Calculated properties

crystal; case; method; remark; internal bias voltage at zero displacement field (top minus bottom electron barrier height) [V]
metal-ferroelectric-metal stack of (001)-oriented P4mm BaTiO3 and Pt(001) electrodes at zero bias; 17 cation planes, BaO-terminated, fcc Pt strained to the film, abrupt single-domain model, with Pb in place of all the outermost cations at the top interface; r2SCAN+rVV10; "not checked against measurements; such voltages were far off in lab checks, mostly with the wrong sign"; -0.17
ferroelectric orthorhombic (Pca2_1) Hf0.5Zr0.5O2(001) sandwiched between short-circuited Si-terminated CoSi2(001) electrodes; 8 cation planes thick, ordered alloy, fluorite-type CoSi2 strained to fit the film, abrupt single-domain model, polarization counted from cubic fluorite, with 1/2 O removed and 1/2 N added for each outermost cation at its top interface; PBEsol on r2SCAN+rVV10 geometries; "not checked against measurements; the electrode is strained by up to 5.1%; such voltages were far off in lab checks, mostly with the wrong sign"; 0.19
wurtzite Al0.67Sc0.33N(0001) capacitor with short-circuited Mo(110) electrodes; 8 cation planes thick, ordered alloy with zigzag chains of the rarer cation, bcc Mo strained to fit the film, abrupt single-domain model, with Pt in place of the metal of the electrode's first plane at its top interface; PBEsol on r2SCAN+rVV10 geometries; "not checked against measurements; an electrode reconstructed; such voltages were far off in lab checks, mostly with the wrong sign"; 0.51
polar Pca2_1 Hf0.5Zr0.5O2(001) slab between two RuAl(110) electrodes held at the same potential; 8 cation planes thick, ordered alloy, CsCl-type RuAl strained to fit the film, abrupt single-domain model, polarization counted from cubic fluorite, with 1 O added for each outermost cation at its top interface; LDA on r2SCAN+rVV10 geometries; "not checked against measurements; an electrode reconstructed; such voltages were far off in lab checks, mostly with the wrong sign"; -0.05